{"compound": "nitrogen substituting for oxygen in amorphous InGaZnO4 with a low density of 5.53 g/cm³", "system": "O site originally coordinated by Ga (1.88 Å) and three Zn (1.96, 2.03 and 2.12 Å)", "method": "DD-PBE0", "remark": "a learned potential made the glass; not checked against measurements, and a related check on crystals missed; a single hole may be bound too weakly; one site in one model; includes a lasting rearrangement of the glass", "effective correlation energy U [eV]": -0.77}